DFT results

Sc6SiS4 in C2/m | r²SCAN | ρ: 3.33 g/cm3 | energy relative to the most stable decomposition products: 47 meV per atom | cohesive energy Ec: 5.39 eV atom⁻¹ | total DOS at the Fermi energy: 0.48 per eV per atom
Ca3La2Ag3VF18 in Pm | r²SCAN | ρ: 5.09 g/cm3 | energy relative to the most stable decomposition products: 79 meV per atom | cohesive energy Ec: 5.04 eV atom⁻¹
CuAu-ordered copper gallium telluride | r²SCAN | ρ: 5.90 g/cm3 | energy relative to the most stable decomposition products: 8 meV per atom | cohesive energy Ec: 3.16 eV atom⁻¹ [lab value: CuGaTe2 (I-42d): cohesive energy = 3.239 eV per atom (heat of atomization); CuGaTe2 (chalcopyrite, I-42d): density = 5.99 g/cm³]
inverse perovskite Dy3InN | r²SCAN | ρ: 9.30 g/cm3 | energy relative to the most stable decomposition products: -107 meV per atom | total DOS at the Fermi energy: 0.36 per eV per atom
sodium stannite in P-1 | r2SCAN+rVV10 | ρ: 4.15 g/cm3 | energy relative to the most stable decomposition products: 53 meV per atom | cohesive energy Ec: 3.87 eV atom⁻¹
NdDy3 in P63/mmc | r2SCAN+rVV10 | ρ: 8.06 g/cm3 | total DOS at the Fermi energy: 1.18 per eV per atom
PdAsSe in P213 | revTPSS | ρ: 7.62 g/cm3 | total DOS at the Fermi energy: 0.49 per eV per atom [lab value: PdAsSe (kalungaite, Pa-3): density = 7.59 g/cm³ (calculated from X-ray cell, natural mineral)]
MnFeCo2 in P4/mmm | r²SCAN | ρ: 8.27 g/cm3 | energy relative to the most stable decomposition products: 15 meV per atom | cohesive energy Ec: 4.54 eV atom⁻¹ | total DOS at the Fermi energy: 0.32 per eV per atom
CaRh6Si3As in P-6m2 | r²SCAN | ρ: 8.39 g/cm3 | energy relative to the most stable decomposition products: 57 meV per atom | cohesive energy Ec: 5.55 eV atom⁻¹ | total DOS at the Fermi energy: 0.33 per eV per atom
Nd4GeS3 in I4/mmm | r2SCAN+rVV10 | ρ: 6.26 g/cm3 | energy relative to the most stable decomposition products: -8 meV per atom | total DOS at the Fermi energy: 0.31 per eV per atom
Hf2Ti3C4 in C2/m | r²SCAN | ρ: 8.26 g/cm3 | energy relative to the most stable decomposition products: 54 meV per atom | cohesive energy Ec: 7.31 eV atom⁻¹ | total DOS at the Fermi energy: 0.25 per eV per atom
higher manganese silicide Mn4Si7, without spin polarization | r²SCAN | ρ: 5.42 g/cm3 | cohesive energy Ec: 4.38 eV atom⁻¹ [lab value: Mn4Si7 (tetragonal Mn4Si7 type, P-4c2): density = 5.186 g/cm³]
Zn15MoO16 in Cm | r²SCAN | ρ: 5.71 g/cm3 | energy relative to the most stable decomposition products: 102 meV per atom | cohesive energy Ec: 3.82 eV atom⁻¹ | total DOS at the Fermi energy: 0.04 per eV per atom
PbBi2Se4 in R-3m | r2SCAN+rVV10 | ρ: 7.70 g/cm3 | energy relative to the most stable decomposition products: 1 meV per atom | cohesive energy Ec: 3.22 eV atom⁻¹
Hf2Co2Zn in P4/mbm | r²SCAN | ρ: 11.42 g/cm3 | energy relative to the most stable decomposition products: 116 meV per atom | cohesive energy Ec: 4.96 eV atom⁻¹ | total DOS at the Fermi energy: 0.56 per eV per atom
Er3CuGeS7 in P63 | r2SCAN+rVV10 | ρ: 6.06 g/cm3 | energy relative to the most stable decomposition products: -20 meV per atom [lab value: density = 6.0248 g/cm³ (hexagonal, calculated from X-ray cell)]
Bi2Te2S in Pnma | r2SCAN+rVV10 | ρ: 7.51 g/cm3 | energy relative to the most stable decomposition products: 60 meV per atom | cohesive energy Ec: 2.89 eV atom⁻¹ [lab value: Bi2Te2S (tetradymite, R-3m): density = 7.332 g/cm³ (natural mineral)]
AuAsTe in C2/m | r2SCAN+rVV10 | ρ: 7.86 g/cm3 | energy relative to the most stable decomposition products: 158 meV per atom | cohesive energy Ec: 3.02 eV atom⁻¹ | total DOS at the Fermi energy: 0.10 per eV per atom
Si2BP in Pna21 | r²SCAN | ρ: 2.68 g/cm3 | cohesive energy Ec: 4.93 eV atom⁻¹
Ni2HfSb in P63/mmc | r²SCAN | ρ: 11.11 g/cm3 | energy relative to the most stable decomposition products: 327 meV per atom | cohesive energy Ec: 4.82 eV atom⁻¹ | total DOS at the Fermi energy: 0.44 per eV per atom
Li2Mn5Si5O16 in P1 | r2SCAN+U | ρ: 3.10 g/cm3 | energy relative to the most stable decomposition products: 52 meV per atom
Ba2GdMoO6 in I4/m | r²SCAN | ρ: 6.86 g/cm3 | energy relative to the most stable decomposition products: -10 meV per atom | cohesive energy Ec: 6.10 eV atom⁻¹
CuInSnS4 in P4122 | r²SCAN | ρ: 4.86 g/cm3 | energy relative to the most stable decomposition products: -19 meV per atom | cohesive energy Ec: 3.63 eV atom⁻¹ [lab value: CuInSnS4 (cubic, Fd-3m): density = 4.906 g/cm³ (calculated from X-ray cell)]
Pt5Au4 in I4/mmm | r2SCAN+rVV10 | ρ: 20.30 g/cm3 | energy relative to the most stable decomposition products: 54 meV per atom | cohesive energy Ec: 4.98 eV atom⁻¹ | total DOS at the Fermi energy: 0.62 per eV per atom
In31TcTe16S32 in P1 | r2SCAN+rVV10 | ρ: 4.52 g/cm3 | energy relative to the most stable decomposition products: 69 meV per atom | cohesive energy Ec: 3.43 eV atom⁻¹
La2Rh3Ga in R-3m | r²SCAN | ρ: 9.53 g/cm3 | energy relative to the most stable decomposition products: -22 meV per atom | cohesive energy Ec: 5.37 eV atom⁻¹ | total DOS at the Fermi energy: 0.38 per eV per atom
LiIr in Pmmn | r²SCAN | ρ: 12.31 g/cm3 | energy relative to the most stable decomposition products: 39 meV per atom | cohesive energy Ec: 4.58 eV atom⁻¹ | total DOS at the Fermi energy: 0.56 per eV per atom
ordered ZnTe0.2Se0.8 in R3m | r²SCAN | ρ: 5.36 g/cm3 | energy relative to the most stable decomposition products: 19 meV per atom | cohesive energy Ec: 2.74 eV atom⁻¹
Ag16Ga7Al8SbS32 in I-4 | r2SCANh | ρ: 4.28 g/cm3 | energy relative to the most stable decomposition products: 22 meV per atom
Ir4BeAl3 in P4/mmm | r²SCAN | ρ: 13.97 g/cm3 | energy relative to the most stable decomposition products: 0 meV per atom | cohesive energy Ec: 6.35 eV atom⁻¹ | total DOS at the Fermi energy: 0.12 per eV per atom
CuHg2AlSe4 in I-4 | r2SCAN+rVV10 | ρ: 6.75 g/cm3 | energy relative to the most stable decomposition products: 7 meV per atom | cohesive energy Ec: 3.00 eV atom⁻¹
Zr2HgIn3 in Cmmm | r²SCAN | ρ: 9.20 g/cm3 | energy relative to the most stable decomposition products: -16 meV per atom | cohesive energy Ec: 3.55 eV atom⁻¹ | total DOS at the Fermi energy: 0.42 per eV per atom